Simulation summary

Q: What does LDA on rescaled PBEsol geometries give for the (3 -1 1) surface of NiAl (Pm-3m) (unreconstructed, vicinal to Al-ended (100), third lowest-energy edge termination in PBEsol at midway chemical potentials, whose least coordinated atom is Al with 4 neighbours, with 1 more Al atom per period than the crystal and its terraces would have) (remark: not checked against measurements)?
A: The γ_surf (chemical potentials midway between the pure elements' limits) is 2.81 J m⁻².

Task: estimate the PBE0-D3(BJ)//ωB97X-D3(BJ) result for the gas-phase ion-pair formation e⁻ + Hguan → CH3CHNC(N(CH3)2)NHCH(CH3)2⁺ + CH3⁻ + e⁻ (parent molecule: N,N'-diisopropyl-N'',N''-dimethylguanidine) (remark: not checked against measurements).
Answer: thermochemical threshold at 0 K 7.82 eV

Q: What does HSE06 + Boltzmann transport with a constant mean free path give for Rh3Ga5 (P-1, triclinic) (crystal structure from r²SCAN, cell edges a, b, c in order of increasing length) (remark: not checked against measurements)?
A: The orbital magnetoresistance with the field perpendicular to the current (three-axis average, field × mean free path = 100 T nm) is 2.3 %, the orbital magnetoresistance with the field perpendicular to the current (three-axis average, field × mean free path = 1000 T nm) is 69 %, the longitudinal orbital magnetoresistance Δρ/ρ at Bℓ = 100 T nm, averaged over three axes is 0.74 % and the longitudinal orbital magnetoresistance Δρ/ρ at Bℓ = 1000 T nm, averaged over three axes is 15 %.

Task: estimate the r2SCAN with semicore states result for a Ga atom (bonded to 4 O at 1.82 to 1.96 Å) in amorphous InGaO_x (In/Ga = 1/1) (defect-free, melt-quenched sample 3) (remark: such values missed their lab check; a learned potential made the glass; the sign means little, as η is near 1).
Answer: ⁷¹Ga quadrupole coupling C_Q (eQV_zz/h) 24.8 MHz

Q: What does r2SCAN+rVV10 give for a substrate-free HfO2 film with a thickness of 5 cation layers, cut parallel to the (111) plane of the polar Pca21 crystal (3 adsorbed H2O per face in a 45 Å² cell, negative face given 1 H⁺ taken from the positive face, polar direction c) (remark: not checked against measurements)?
A: The diagonal component of the surface stress tensor along the 7.11 Å cell edge (tension positive) is 0.82 N/m, the in-plane surface stress normal to the 7.11 Å lattice vector (positive = tensile) is 1.02 N/m and the unsigned shear surface stress along the cell's 7.11 Å side is 0.12 N/m.

Task: estimate the harmonic transition-state theory on RPBE//rev-vdW-DF2 result for the reaction MoCp2(NH)* → MoCp(NH)* + (Cp)* on Mo/N-terminated β-Mo2N(001) (remark: the program warned about an electronic state; the barrier may be far too high, as the path may not begin at the reactant's lowest pose).
Answer: decadic logarithm of the forward rate coefficient in s⁻¹ at 200 °C 7.8, decadic logarithm of the forward rate coefficient in s⁻¹ at 300 °C 8.9 and decadic logarithm of the forward rate coefficient in s⁻¹ at 400 °C 9.7

Q: What does r2SCAN on r2SCAN+rVV10 geometries give for a Zr atom (in C7H13N2Zr; bonded to 2 N and 5 C, and to O of the surface) of the adsorbed product of the step O-Zr(C5H5)(NMe2)2* + NH3 → O-Zr(C5H5)(NH2)(NMe2)* + HNMe2 (earlier: ZrCp(NMe2)3 binds at O-H and loses NMe2 as HNMe2) on α-cristobalite SiO2(101) with 4.9 Q³ silanols/nm² (θ = 0.61 nm⁻²) (remark: the product may have lower forms)?
A: The ground-state QTAIM charge of Zr is 2.36 e, the atoms-in-molecules (AIM) charge on Zr with the core vacancy present and its charge counted is 2.28 e and the adsorbate Bader electron gain in the core-hole state (overstates charge transfer) is 0.21.

Task: estimate the PBE0-D3(BJ) result for gaseous PCl2(OtBu).
Answer: P-L bond length (L bound through Cl) 2.091 Å, P-L bond length (L bound through O) 1.574 Å, IAO atomic charge at the P center 0.93 e and Q_Bader of the central P 1.87 e

Q: What does r2SCAN give for H interstitial near the Si(111) interface with SiO2 (2.0 Å into the amorphous SiO2 from interface 2, bonded to 1 O at charge +1, bonded to 1 H at charge -1, Fermi level at the VBM of Si, against H2 molecules) (remark: one site in one model; not checked against measurements)?
A: The E_f (q = +1) is 0.78 eV.

Task: estimate the ωB97X-D3(BJ) result for gaseous SiF2(NH2)⁻ (singlet, anion of: amidodifluorosilicon).
Answer: Hirshfeld atomic charge of Si -0.09 e, minimum Hirshfeld atomic charge q(F) -0.32 e, highest q_Hirshfeld among the F atoms -0.31 e and amido ligand charge (Hirshfeld) -0.28 e

Q: What does r2SCAN give for As on Ga's site at the prismatic stacking fault on (11-20) in GaN (gallium mononitride) (P63mc, hexagonal) (1/2[1-101] translation, in the 0 charge state) (remark: not checked against measurements)?
A: The segregation energy at the site closest to the fault plane (negative = bound) is -1.233 eV.

Task: estimate the r2SCAN-D4/SMD//B3LYP-D4 result for the aqueous cleavage of the Si-O bond of Si(OSi(OH)3)F2-OSi(OH)3 (a cluster model of SiO2) by HF with H3O⁺ (3 additional explicit water molecules, 1 M preassociated etchant, associative pathway) (remark: this method missed its lab check).
Answer: overall free-energy barrier ΔG‡ (25 °C, largest climb from the reactants or any earlier minimum) 42.8 kJ/mol and log10 of the pseudo-first-order Eyring rate constant per bond in s⁻¹ at 25 °C and 1 mol/L preassociated etchant 5.3

Task: estimate the transition-state theory on HSE06-D3(BJ)//r2SCAN+rVV10 result for the reaction Cl* + SiHCl3 → H* + SiCl4 on Si0.5Ge0.5(100)-(2×1), with one Cl on each dimer atom (1.22 nm² cell, gas at 10 Pa) (remark: r2SCAN+rVV10 missed its lab check on sticking probabilities; one random arrangement of the alloy).
Answer: k_B T² d ln k/dT for the reaction from the adsorbed state at 250 °C 1.71 eV, log10 of the rate constant from the adsorbed state in s⁻¹ at 250 °C -4.9, log10 k_r (reverse reaction, k_r in s⁻¹) at 250 °C -6.8 and lg of the reactive collision probability at the surface at 250 °C -18.4

Task: estimate the transition-state theory on optB88-vdW//r2SCAN+rVV10 (no better than guessing on published processes) result for the initial uptake of dichlorobis(cyclopentadienyl)hafnium with no inhibitor on bare Cu(111) vs. hydroxylated m-ZrO2(-111), σ(μ-OH) = 4.5 nm⁻² (p_precursor = 10 Pa) (remark: r2SCAN+rVV10 missed its lab check on sticking probabilities; first steps on ideal surfaces, not a film's selectivity; the limits are for a further step that takes 1 s or no time; this approach missed its lab check on selectivity; uptake on Cu(111) may be too high).
Answer: lower bound on log10 of the ratio of uptake rates, Cu(111) to ZrO2, at 150 °C -9.2, lower bound on log10 of the ratio of uptake rates, Cu(111) to ZrO2, at 250 °C -10.7, lower bound on log10 of the ratio of uptake rates, Cu(111) to ZrO2, at 350 °C -9.9, upper bound for the uptake rate on Cu(111) relative to that on ZrO2, as log10, at 150 °C -2.0, upper bound for the uptake rate on Cu(111) relative to that on ZrO2, as log10, at 250 °C -1.3 and upper bound for the uptake rate on Cu(111) relative to that on ZrO2, as log10, at 350 °C -0.4

Q: What does B3LYP-D4/C-PCM give for the second saddle point on the path by which HF and H3O⁺ together cleave the Si–N bond of the SiCN model compound Si(NH2)3-N(CH3)2 in water (3 further explicit waters, etchant at 1 mol/L, its parts already together, associative path; at this point: Si-N breaks)?
A: The internuclear distance of the scissile Si–N bond to the leaving group is 3.066 Å and the magnitude of the imaginary vibrational frequency is 35 cm^-1.

Q: What does transition-state theory on optB88-vdW//r2SCAN+rVV10 give for the reaction Ta(NMe2)5 → Ta(NMe2)4* + NMe2* (Ta(NMe2)5 = pentakis(dimethylamido)tantalum) at a full inhibitor layer of butanethiol (bound by BuSH → C4H9* + S* + ½ H2; 2.7 per nm²) on bare W(110) (1.48 nm² cell, gas at 10 Pa) (remark: not checked against measurements; a product has no bond to the surface, and might desorb; an unconfirmed saddle; the inhibitors move aside, over an unknown barrier; the product can fall back, so it assumes a further step that takes 1 s; with estimated vibrations)?
A: The log10(r_net / s⁻¹) per site at 150 °C, competing reactions neglected is -15.1, the log10(r_net / s⁻¹) per site at 250 °C, competing reactions neglected is -15.7 and the log10(r_net / s⁻¹) per site at 350 °C, competing reactions neglected is -16.1.